Computed values

Within HSE06, NiAgAu2In2 (P3m1) is found to have a V/N of 17.8 Å3/atom. Within PET-OMat-S (machine-learned potential), CoAu3Ni3 (#44) (remark: without LO-TO splitting) is found to have a highest Γ-point phonon frequency of 252 cm^-1. CaGaF5 (#71) was studied in MACE-MPA-0 (machine-learned potential) (remark: without LO-TO splitting), where its highest Γ-point phonon frequency equals 537 cm^-1. Within OFR2, Sr2Cu2Al (#166) (-2.4% isotropic strain within the (0001) plane) is found to have a DOS near EF (about ±0.2 eV) of 0.680 states/eV per atom.